First-principles data

bare Ru(0001), reaction HfCl4 → HfCl3* + Cl* at a full inhibitor layer of benzenethiol (bound by PhSH → C6H5S* + ½ H2; 1.9 per nm²), less one molecule per cell,, 1.57 nm² cell, gas at 10 Pa / transition-state theory on r2SCAN+rVV10 (remark: not checked against measurements; with estimated vibrations) / Arrhenius parameter Ea for the rate constant from the adsorbed state at 250 °C: 0.28 eV / log10 of the prefactor of the reaction from the adsorbed state in s⁻¹ at 250 °C: 13.1 / log k (base 10, k in s⁻¹) for the surface reaction from the adsorbed state at 250 °C: 10.4 / lg(k_rev/s⁻¹), T = 250 °C: 11.3 / log10 of forward reaction events per site per second at 250 °C, disregarding the reverse reaction: 4.1
bare TiN(100), reaction Ru(tmm)(CO)3 → Ru(tmm)(CO)2* + CO* (Ru(tmm)(CO)3 = tricarbonyl(trimethylenemethane)ruthenium) at a full inhibitor layer of p-toluidine (bound by toluidine → C7H8N* + ½ H2; 5.6 per nm²), less one molecule per cell,, 1.78 nm² cell, gas at 10 Pa / transition-state theory on r2SCAN+rVV10 (remark: not checked against measurements; from a constrained structure, not a true saddle; its electronic state is in doubt; with estimated vibrations) / Arrhenius parameter Ea for the rate constant from the adsorbed state at 250 °C: 4.59 eV / log10 of the prefactor of the reaction from the adsorbed state in s⁻¹ at 250 °C: 11.3 / log k (base 10, k in s⁻¹) for the surface reaction from the adsorbed state at 250 °C: -33.0
β-Si3N4(0001) with 6.0 OH and 6.0 NH per nm², carrying the product of O-H* + Mo(NtBu)2(NMe2)2 → O-Mo(NtBu)2(NMe2)* + HNMe2, H2 adsorbed, 1.50 nm² supercell, gas pressure 10 Pa / transition-state theory on ωB97M-V//r2SCAN+rVV10 (remark: not checked against measurements; the precursor's own reaction is doubtful; the slab has a lower form) / base-10 logarithm of the equilibrium fractional coverage of the intact adsorbate at 250 °C, without reactions: -7.7
amorphous SiO2 surface bearing 4.1 OH groups per nm², tetrakis(dimethylamido)molybdenum adsorbed on a full inhibitor layer of bis(dimethylamino)dimethylsilane (bound by SiMe2(NMe2)2 + H* → SiC4H12N* + C2H7N; 2.1 per nm²), less one molecule per cell,, 1.45 nm² supercell, gas pressure 10 Pa / transition-state theory on r2SCAN+rVV10 (remark: not checked against measurements; one patch of a glass that a learned potential made; the reference layer relaxed to a lower form; the slab has a lower form; with estimated vibrations) / base-10 logarithm of the equilibrium fractional coverage of the intact adsorbate at 250 °C, without reactions: -8.9
amorphous HfO2 surface bearing 6.7 OH groups per nm², reaction Hf(NMe2)4 → HfC8H24N4(H)* (in which the surface's O-H bond parts, with what it took from the surface in brackets; Hf(NMe2)4 = tetrakis(dimethylamido)hafnium) at a full inhibitor layer of imidazole (bound by imidazole + OH* → C3H3N2* + H2O; 3.3 per nm²), 1.19 nm² supercell, gas pressure 10 Pa / transition-state theory on ωB97M-V//r2SCAN+rVV10 (remark: not checked against measurements; from a constrained structure, not a true saddle; one patch of a glass that a learned potential made; the product can fall back, so it assumes a further step that takes 1 s; the true top may be higher; with estimated vibrations) / log10(r_net / s⁻¹) per site at 150 °C, competing reactions neglected: 0.7 / log10(r_net / s⁻¹) per site at 250 °C, competing reactions neglected: -2.7 / log10(r_net / s⁻¹) per site at 350 °C, competing reactions neglected: -5.6
clean Co(0001) surface, reaction Mo(NtBu)2(NMe2)2 → C12H29MoN4* + H* (by C-H scission; Mo(NtBu)2(NMe2)2 = bis(tert-butylimido)bis(dimethylamido)molybdenum), cell footprint 1.47 nm² / r2SCAN+rVV10 (remark: not checked against measurements) / reaction energy to the adsorbed products, relative to the separated reactants: -2.93 eV
Si0.5Ge0.5(100) terminated with OH on the Si atom and H on the Ge atom of every dimer, on alternate sides of the row, reaction O-H* + HfCl4 → O-HfCl3* + HCl, 1.22 nm² supercell, gas pressure 10 Pa / transition-state theory on optB88-vdW//r2SCAN+rVV10 (remark: r2SCAN+rVV10 missed its lab check on sticking probabilities; one random arrangement of the alloy) / log10(r_net / s⁻¹) per site at 150 °C, competing reactions neglected: 4.1 / log10(r_net / s⁻¹) per site at 250 °C, competing reactions neglected: 4.1 / log10(r_net / s⁻¹) per site at 350 °C, competing reactions neglected: 3.8 / log10(r_net / s⁻¹) per site at 450 °C, competing reactions neglected: 3.5
amorphous Al2O3 surface bearing 7.2 OH groups per nm², isopropoxodimethylaluminium adsorbed on a full inhibitor layer of (dimethylamino)trimethylsilane (bound by SiMe3(NMe2) + H* → SiC3H9* + C2H7N; 2.7 per nm²), 1.11 nm² supercell, gas pressure 10 Pa / transition-state theory on optB88-vdW//r2SCAN+rVV10 (remark: not checked against measurements; one patch of a glass that a learned potential made; the slab has a lower form; with estimated vibrations) / base-10 logarithm of the equilibrium fractional coverage of the intact adsorbate at 250 °C, without reactions: -4.6
wurtzite CoO(0001) with 5.7 bridging OH per nm² (a model of cobalt's native oxide), reaction Hf(NO3)4 → Hf(NO3)3* + NO3*, 1.40 nm² cell, gas at 10 Pa / transition-state theory on HSE06-D3(BJ)//r2SCAN+rVV10 (remark: r2SCAN+rVV10 missed its lab check on sticking probabilities; a lower path may exist; includes a rearrangement of the surface; the adsorbed molecule has a nearly broken bond; the product can fall back, so it assumes a further step that takes 1 s) / log10(r_net / s⁻¹) per site at 150 °C, competing reactions neglected: 0.3 / log10(r_net / s⁻¹) per site at 250 °C, competing reactions neglected: 2.4 / log10(r_net / s⁻¹) per site at 350 °C, competing reactions neglected: 3.1 / log10(r_net / s⁻¹) per site at 450 °C, competing reactions neglected: 2.8
clean W(110) surface, dichlorobis(cyclopentadienyl)hafnium adsorbed on a full inhibitor layer of aniline (bound by aniline → C6H6N* + ½ H2; 2.7 per nm²), less one molecule per cell,, cell footprint 1.48 nm² / optB88-vdW//r2SCAN+rVV10 (remark: not checked against measurements) / adsorption energy for molecular (undissociated) adsorption, negative if favorable: -1.14 eV
Si(100)-(2×1), with one NH2 and one H on each dimer, and every NH2 on the same side of the row, reaction Si-H* + Ru(EtCp)2 → Si-Ru(EtCp)* + EtCpH (Ru(EtCp)2 = bis(ethylcyclopentadienyl)ruthenium) at a full inhibitor layer of butanethiol (bound by BuSH + NH2* → C4H9S* + NH3; 3.4 per nm²), 1.18 nm² cell, gas at 10 Pa / transition-state theory on HSE06-D3(BJ)//r2SCAN+rVV10 (remark: not checked against measurements; with estimated vibrations) / Arrhenius parameter Ea for the rate constant from the adsorbed state at 250 °C: 2.65 eV / log k (base 10, k in s⁻¹) for the surface reaction from the adsorbed state at 250 °C: -14.5 / lg(k_rev/s⁻¹), T = 250 °C: 10.4 / log10 of the reactive sticking coefficient at 250 °C: -27.1
clean Cu(111) surface, reaction [C8H18O3P]* + Ru(tmm)(CO)3 → [C8H18O3P]Ru(tmm)(CO)2* + CO (Ru(tmm)(CO)3 = tricarbonyl(trimethylenemethane)ruthenium) at a full inhibitor layer of octylphosphonic acid (bound by OctPO3H2 → PC8H18O3* + ½ H2; 5.4 per nm²), less one molecule per cell,, cell footprint 1.48 nm² / r2SCAN+rVV10 (remark: not checked against measurements; from a constrained structure, not a true saddle; its electronic state is in doubt; the reference layer relaxed to a lower form) / ETS relative to the separated reactants: 3.45 eV / Ea from the adsorbed state: 3.82 eV
Mo(110) with a (2×1) overlayer of 0.5 ML O in threefold hollow sites, reaction Ru(tmm)(CO)3 → RuC6H6O2* + CO* (Ru(tmm)(CO)3 = tricarbonyl(trimethylenemethane)ruthenium) at a full inhibitor layer of butanethiol (bound by BuSH → C4H9S* + ½ H2; 5.0 per nm²), less one molecule per cell,, cell footprint 1.82 nm² / rev-vdW-DF2//r2SCAN+rVV10 (remark: not checked against measurements; a higher saddle may lie on the way; an unconfirmed saddle; the reference layer relaxed to a lower form) / ETS relative to the separated reactants: 1.92 eV / Ea from the adsorbed state: 2.30 eV / inhibitor-induced shift in transition-state energy (inhibited minus uninhibited surface, each at its best site): 2.14 eV
clean Pt(111) surface, (2,4-dimethylpentadienyl)(ethylcyclopentadienyl)ruthenium adsorbed, cell footprint 1.07 nm² / r2SCAN+rVV10 (remark: its electronic state is in doubt; the adsorbed molecule has a nearly broken bond) / adsorption energy for molecular (undissociated) adsorption, negative if favorable: -3.24 eV
H-passivated Ge(100)-2×1 with each dimer atom bonded to one H, Si2H6 adsorbed, 1.28 nm² supercell, gas pressure 10 Pa / transition-state theory on rev-vdW-DF2//r2SCAN+rVV10 (remark: not checked against measurements) / base-10 logarithm of the equilibrium fractional coverage of the intact adsorbate at 250 °C, without reactions: -8.8
clean Rh(111) surface, reaction [C6H5N]H* + Ru(EtCp)2 → [C6H5N]Ru(EtCp)* + EtCpH (Ru(EtCp)2 = bis(ethylcyclopentadienyl)ruthenium) at a full inhibitor layer of aniline (bound by aniline → C6H6N* + ½ H2; 3.0 per nm²), 0.99 nm² supercell, gas pressure 10 Pa / transition-state theory on optB88-vdW//r2SCAN+rVV10 (remark: not checked against measurements; crowded by its periodic images; its electronic state is in doubt; r2SCAN+rVV10's magnetism here may be an artefact; with estimated vibrations) / log k (base 10, k in s⁻¹) for the surface reaction from the adsorbed state at 250 °C: -9.0
OH-terminated hexagonal La2O3(0001) at a coverage of 10.0 OH nm⁻², reaction MoO2Cl2 → MoO2Cl* + Cl*, 1.20 nm² supercell, gas pressure 10 Pa / transition-state theory on rev-vdW-DF2//r2SCAN+rVV10 (remark: this method missed its lab check on sticking probabilities; a higher saddle may lie on the way; an unconfirmed saddle; includes a surface proton's move; other bonds change too; the slab has a lower form; the surface has many forms, and lower ones may exist; with estimated vibrations) / Arrhenius parameter Ea for the rate constant from the adsorbed state at 250 °C: 0.15 eV / log k (base 10, k in s⁻¹) for the surface reaction from the adsorbed state at 250 °C: 12.0 / log10 of forward reaction events per site per second at 250 °C, disregarding the reverse reaction: 4.2
native-oxide model for ruthenium consisting of a disordered RuO2 layer on Ru(0001) with 3.8 OH per square nanometre, reaction HfCp(OMe)3 → Hf(OMe)3* + C5H5* (HfCp(OMe)3 = (cyclopentadienyl)trimethoxohafnium), cell footprint 1.57 nm² / rev-vdW-DF2//r2SCAN+rVV10 (remark: not checked against measurements; its electronic state is in doubt; one patch of a glass that a learned potential made) / E(adsorbed products) − E(separated reactants), with the surface annealed: -1.96 eV
clean CoSi2(111) surface with Si-Co-Si trilayer termination, reaction Hf(NMe2)4 → C8H23HfN4* + H* (by C-H scission; Hf(NMe2)4 = tetrakis(dimethylamido)hafnium), 1.10 nm² supercell, gas pressure 10 Pa / transition-state theory on optB88-vdW//r2SCAN+rVV10 (remark: r2SCAN+rVV10 missed its lab check on sticking probabilities) / lg(k_rev/s⁻¹), T = 250 °C: 9.2
clean germanium (100) with p(2×2) buckled dimers versus amorphous SiO2 with OH groups at a density of 4.1 nm⁻², initial uptake of Ge2H6 with no inhibitor, gas-phase precursor at a pressure of 10 Pa / transition-state theory on rev-vdW-DF2//r2SCAN+rVV10 (no better than guessing on published processes) (remark: this method missed its lab check on sticking probabilities; first steps on ideal surfaces, not a film's selectivity; one patch of a glass that a learned potential made; the limits are for a further step that takes 1 s or no time; the slab has a lower form; this approach missed its lab check on selectivity; uptake on bare Ge is rough) / lower-limit uptake-rate ratio of bare germanium to SiO2 at 500 °C (log10 scale): 6.3 / lower-limit uptake-rate ratio of bare germanium to SiO2 at 600 °C (log10 scale): 4.4 / upper bound of log₁₀ of the uptake rate on bare germanium relative to SiO2 at 500 °C: 7.4 / upper bound of log₁₀ of the uptake rate on bare germanium relative to SiO2 at 600 °C: 6.6
W native oxide, modeled as a-WO3 with 4.1 OH/nm², H2 adsorbed on a full inhibitor layer of acetic acid (bound by AcOH + OH* → C2H3O2* + H2O; 3.4 per nm²), 1.46 nm² supercell, gas pressure 10 Pa / transition-state theory on r2SCAN+rVV10 (remark: this method missed its lab check on layers' densities and losses; one patch of a glass that a learned potential made; the reference surface relaxed to a lower form) / base-10 logarithm of the equilibrium fractional coverage of the intact adsorbate at 250 °C, without reactions: -7.3
bare Ta(110), reaction HfCl4 → HfCl3* + Cl* at a full inhibitor layer of aniline (bound by aniline → C6H6N* + ½ H2; 2.4 per nm²), 1.23 nm² cell / r2SCAN+rVV10 (remark: not checked against measurements; an unconfirmed saddle) / ETS relative to the separated reactants: -0.38 eV / Ea from the adsorbed state: 0.62 eV / inhibitor-induced shift in transition-state energy (inhibited minus uninhibited surface, each at its best site): 3.05 eV
clean c-TaN(100), distorted, reaction [C6H5N]H* + Hf(NMe2)4 → [C6H5N]Hf(NMe2)3* + HNMe2 (Hf(NMe2)4 = tetrakis(dimethylamido)hafnium) at a full inhibitor layer of aniline (bound by aniline → C6H6N* + ½ H2; 3.9 per nm²), 1.54 nm² supercell, gas pressure 10 Pa / transition-state theory on rev-vdW-DF2//r2SCAN+rVV10 (remark: not checked against measurements; from a constrained structure, not a true saddle; its electronic state is in doubt; the ideal slab's distortion is peculiar to this cell; with estimated vibrations) / log k (base 10, k in s⁻¹) for the surface reaction from the adsorbed state at 250 °C: -36.9